Simulation summary

MoN2H2 (No. 160) by vdW-DF3-opt2 → net spin moment 0.0 μB per atom
AuBr2Cl (Pnnm) by r2SCAN+rVV10 → formation energy from the elements -0.2 eV per atom
Na2CN2 (No. 12) by DFT-r2SCAN → net spin moment 0.0 μB per atom
InAlS3 (Cc) by HSE06+D3 → calculated band gap 3.2 eV
Dy2NiAs2 (No. 166) by DFT-r2SCAN → formation energy from the elements -1.4 eV per atom
InGa11B4O24 (No. 6) by DFT-r2SCAN → volume 9 Å³ per atom
CaLaH5 (R3m) by DFT-PBEsol → volume 12 Å³ per atom
Sr2GaSbO6 (No. 225) by DFT-HSE06 → net spin moment 0.0 μB per atom